| Formula | Space group | Method | Largest Pockels coefficient [pm/V] | Largest n3r [pm/V] | Largest n3r over the permittivity along the field [pm/V] |
|---|---|---|---|---|---|
| Ag$_2$CuVTe$_4$ (silver copper vanadium telluride) | P$\bar{4}$2m, tetragonal | r²SCAN and r²SCAN+rVV10 | 0.41 | 11.3 | 1.16 |